First-principles data

Cr1 Mo5 N8 Zr2 (space group P2/m) | PBEsol | shortest Zr–X distance (X in the first shell) 2.227 angstrom | longest center-to-vertex distance in the Zr coordination polyhedron 2.263 angstrom
Hf2ZrTiS8 (space group P2/m) | PBE+D3(BJ) | shortest Zr–X distance (X in the first shell) 2.546 angstrom | longest center-to-vertex distance in the Zr coordination polyhedron 2.561 angstrom
F6 Nb1 Sc1 Zr2 (space group Amm2), under 6 GPa pressure | rVV10 (remark: doubtful) | shortest Zr–X distance (X in the first shell) 2.141 angstrom | longest center-to-vertex distance in the Zr coordination polyhedron 2.424 angstrom
H4 Ti1 Zr1 (space group C2/m) | PBE | shortest Zr–X distance (X in the first shell) 2.036 angstrom | longest center-to-vertex distance in the Zr coordination polyhedron 2.083 angstrom
Se4 V1 Zr1 (space group Pc) | PBEsol | shortest Zr–X distance (X in the first shell) 2.547 angstrom | longest center-to-vertex distance in the Zr coordination polyhedron 2.772 angstrom
C1 N4 Zr5 (space group C2/m) | r2SCAN | shortest Zr–X distance (X in the first shell) 2.272 angstrom | longest center-to-vertex distance in the Zr coordination polyhedron 2.341 angstrom
As2 I2 Sn1 Zr1 (space group P2/m) | PBE+D3(BJ) | shortest Zr–X distance (X in the first shell) 2.731 angstrom | longest center-to-vertex distance in the Zr coordination polyhedron 2.897 angstrom
Hf1 N3 Ti1 Zr1 (space group C2/m) | r2SCAN | shortest Zr–X distance (X in the first shell) 2.241 angstrom | longest center-to-vertex distance in the Zr coordination polyhedron 2.291 angstrom